Compound	Space group	Case	Theory	Remark	Cell volume per atom [Å3/atom]
LuSe2	Pmmn	+3% uniaxial strain along [100]	PET-OMat-S (machine-learned potential)	-	22.4
triclinic W₂Mo₂Ni	No. 1	(001) plane strained biaxially by +0.75%	GGA-PBEsol	doubtful: it relaxed to a cell whose proportions differ from the given one's by over 8%	14.8